Relaxed structures from a DFT study of an ordered monolayer of the phosphonic acid C6H7O3P (R-PO(OH)2 → RPO3H* + H*, R = phenyl, H* on a surface anion) on bare rutile GeO2(110)

They can include metastable forms, forms that only their symmetry keeps from distorting, and reference structures, such as a clean host or a free molecule. Many lattices were held, and may come from another functional. Learned potentials proposed many of the starting structures, and made any amorphous part.

A slab (6 C, 16 Ge, 7 H, 35 O and 1 P atoms), relaxed in rev-vdW-DF2 with the first 24 atoms held:
65
Lattice="4.6508 3.3609 0 -3.643 5.0413 0 0 0 42" pbc="T T F"
O 0.502 4.201 1
O 2.828 5.882 1
Ge -0.661 3.361 2.066
Ge 1.665 5.041 2.066
O 0.484 1.776 2.162
O 2.809 3.457 2.162
O -1.805 4.944 2.163
O 0.52 6.625 2.163
Ge 2.324 1.68 2.459
Ge 4.649 3.361 2.459
O 0.502 4.2 3.44
O 2.827 5.881 3.44
O 2.323 1.68 4.256
O 4.649 3.361 4.256
Ge 0.501 4.2 5.282
Ge 2.827 5.881 5.282
O 0.053 2.372 5.391
O 2.378 4.053 5.391
O -1.375 4.349 5.39
O 0.95 6.029 5.39
Ge 1.161 0.84 5.512
Ge 3.486 2.52 5.512
O 2.323 1.68 6.677
O 4.649 3.36 6.677
O 0.507 4.199 7.298
O 2.826 5.877 7.303
Ge -0.66 3.359 8.513
Ge 1.665 5.039 8.527
Ge 2.321 1.677 8.641
O 0.456 1.816 8.572
O 2.78 3.493 8.587
O -1.771 4.905 8.561
Ge -3.64 5.038 8.612
O 0.545 6.58 8.578
O -1.819 2.534 9.776
O 0.494 4.191 9.767
O -3.62 5.029 10.488
O -1.337 6.704 10.555
Ge -1.829 2.537 11.705
O 2.388 4.055 11.655
Ge 0.513 4.193 11.685
O 0.936 6.011 11.67
Ge -0.128 7.566 11.724
O 0.045 2.384 11.761
O -1.349 4.348 11.781
Ge -2.524 5.848 11.789
O 4.61 3.342 12.969
O -1.31 6.684 13.032
O 2.688 5.903 13.628
H 1.901 2.271 13.659
O 0.739 4.164 13.659
H 3.728 3.646 14.24
P 1.903 4.843 14.427
O 2.948 3.758 14.916
H -0.834 5.128 15.281
C 1.191 5.576 15.888
C -0.203 5.601 16.037
H -1.547 2.807 16.722
C 2.017 6.187 16.844
C -0.767 6.244 17.14
H -1.854 6.275 17.248
C 1.444 6.824 17.943
C 0.053 6.856 18.088
H -2.566 3.941 18.687
H -0.391 7.368 18.945

A slab (6 C, 16 Ge, 7 H, 35 O and 1 P atoms), relaxed in rev-vdW-DF2 with the first 24 atoms held:
65
Lattice="-5.9684 3.3609 0 -4.6508 -3.3609 0 0 0 42" pbc="T T F"
O -6.474 -0.84 1
O -4.149 0.84 1
Ge -5.311 0 2.066
Ge -2.986 1.681 2.066
O -4.167 -1.585 2.162
O -8.781 -0.097 2.163
O -1.841 0.096 2.162
O -6.456 1.584 2.163
Ge -2.327 -1.681 2.459
Ge -0.002 0 2.459
O -6.474 -0.841 3.44
O -4.149 0.84 3.44
O -2.328 -1.681 4.256
O -0.002 0 4.256
Ge -6.475 -0.841 5.282
Ge -4.149 0.84 5.282
O -4.598 -0.989 5.391
O -8.351 -0.693 5.39
O -2.272 0.692 5.391
O -6.026 0.988 5.39
Ge -3.49 -2.521 5.512
Ge -1.165 -0.841 5.512
O -2.328 -1.681 6.677
O -0.002 -0.001 6.677
O -6.477 -0.836 7.303
O -4.146 0.834 7.3
Ge -5.31 -0.001 8.526
Ge -2.987 1.678 8.518
O -4.199 -1.547 8.576
O -8.757 -0.139 8.573
Ge -0.001 0 8.643
O -1.865 0.136 8.581
O -6.422 1.545 8.576
Ge -8.295 1.678 8.614
O -6.482 -0.844 9.773
O -4.142 0.843 9.772
O -8.287 1.669 10.491
O -10.612 0.004 10.559
O -4.583 -0.998 11.667
Ge -6.464 -0.856 11.694
Ge -1.189 -0.852 11.74
O -2.279 0.695 11.748
Ge -4.144 0.822 11.702
O -6.018 0.981 11.686
O -8.341 -0.721 11.77
Ge -9.405 0.855 11.779
O -4.667 -3.31 13.021
O -8.259 1.684 12.977
O -6.342 -0.866 13.621
O -4.319 0.794 13.67
H -5.629 2.841 13.741
H -7.343 1.382 14.197
P -5.527 0.175 14.413
O -6.538 1.316 14.859
H -2.838 -0.331 15.338
C -4.907 -0.599 15.895
C -3.526 -0.757 16.073
H -6.888 -1.039 16.664
C -5.81 -1.151 16.817
C -3.049 -1.469 17.175
H -7.941 1.758 17.3
C -5.326 -1.856 17.917
C -3.948 -2.017 18.094
H -6.027 -2.291 18.633
H -3.573 -2.578 18.953
